Q: What does r²SCAN+rVV10 give for an N atom (bonded to 2 C and Si) of intact adsorbed SiH3(NiPr2) on pristine (001) facet of C54-type TiSi2 (coverage 0.64 per nm²) (remark: the thin slab distorts; the surface is metastable, as it has a lower form; a bond of the surface opens)?
A: The shortest N–C bond length is 1.46 Å, the maximum N–C bond length is 1.48 Å, the d(N–Si) is 1.74 Å and the height h above the top non-H atom of the adsorbate-free slab is 3.2 Å.

Q: What does ωB97M-V/C-PCM//B3LYP-D4 give for the aqueous oxidation of the Si-H bond of Si(OH)-H on an edge of a ten-atom cage cut from silicon and capped with H, as on a (100) face (a cluster model of silicon) by ClO⁻ (3 further explicit waters, etchant at 1 mol/L, multistep oxidation) (remark: this method missed its lab check)?
A: The Gibbs free energy of association of the separated reactants into the reactant complex at 25 °C is 17.9 kJ mol⁻¹, the G(TS1) − G(separated reactants) for Si–O formation at 25 °C is 27.6 kJ mol⁻¹, the free energy ΔG of the reaction intermediate referenced to infinitely separated reactants (adduct, 25 °C) is 16.9 kJ mol⁻¹, the ΔG of TS2 relative to the separated reactants (H–O formation, Si–H and O–Cl cleavage, 25 °C) is 66.5 kJ mol⁻¹ and the free energy of the product complex with respect to the isolated reactants at 25 °C is -411.2 kJ mol⁻¹.

Task: estimate the r²SCAN ΔSCF on r²SCAN+rVV10 geometries result for a surface Ti atom (bonded to 5 O, and to O of the adsorbate; 2.6 Å below the adsorbate-free surface's top heavy atom) beside reacted MoO2Cl2 (turned into Cl2FMoO2 (with F from the slab, on F and Ti)) on fluorinated anatase TiO2 (101), terminal F density 5.2 nm⁻², bridging F density 5.2 nm⁻² (coverage 0.86 per nm²) (remark: its lab check passed, but had no case like this; its calibration, in a metal, may not carry over; other products may be lower; functionals disagree widely; less sure for a transition metal in a compound).
Answer: BE(Ti 2p3/2) relative to E_vac of the surface prior to adsorption (single-line experimental calibration) 465.26 eV

Task: estimate the r²SCAN+rVV10 result for a C atom (bonded to 3 H and C; one of 2 alike) of intact adsorbed SiH3(NEt2) on (2×2)-O/Ru(0001) (0.25 ML, hcp hollow) (coverage 0.99 per nm²) (remark: at best metastable, as a reacted form is lower).
Answer: d(C–H) 1.09 Å, bond distance R(C–C) 1.53 Å and height h above the top non-H atom of the adsorbate-free slab 2.9 Å

Q: What does HSE06 ΔSCF on r²SCAN+rVV10 geometries give for a C atom (in C10H14IrO4; bonded to 3 H and C; C-C 1.52 Å; one of 2 alike) of the adsorbed product of the step O-H* + Ir(acac)3 → O-Ir(acac)2* + Hacac on hydroxylated alpha-phase Al2O3 (0001) with 15.3 × 10¹⁴ bridging OH groups per cm² (coverage 0.73 per nm²) (remark: not checked against measurements; the product may have lower forms)?
A: The core-level C 1s binding-energy shift (relative to C bonded to 3 H and C in gaseous Ir(acac)3) is -1.29 eV.

Task: estimate the HSE06 on r²SCAN geometries result for an Ag atom dissolved interstitially in amorphous Si4O5N2 (charge 0, mean over cells' lowest sites) (remark: not checked against measurements; a learned potential made the glass; charge or spin leaves the guest in some cells).
Answer: solution energy with a gas-phase Ag atom as reference -0.59 eV

Task: estimate the HISS result for a Si vacancy containing 2 H atoms close to the interface between HfO2 and the underlying Si(001) (3.1 Å into the Si from interface 1, the upper (001) face of Si against HfO2) (remark: one site in one model; a metastable level in HSE06; the same calculation in HSE06 missed its lab check).
Answer: thermodynamic charge-state transition energy (+1/0) from the top of the silicon valence band 0.09 eV

Task: estimate the r²SCAN on HSE06 geometries result for N on O's site next to Nb on Zr's site in monoclinic ZrO2 (space group P21/c) (charge +1, spin 1/2, on the O site with 3 Zr at a mean 2.09 Å, about C1 symmetry, nucleus: Nb with 6 O at 1.91 to 2.23 Å and 1 N at 2.02 Å, part of the defect, 2.02 Å from the atom with the most spin) (remark: not checked against measurements; this charge is never the stable one; the sign means little, as η is near 1).
Answer: ⁹³Nb quadrupolar coupling constant (CQ) 53.4 MHz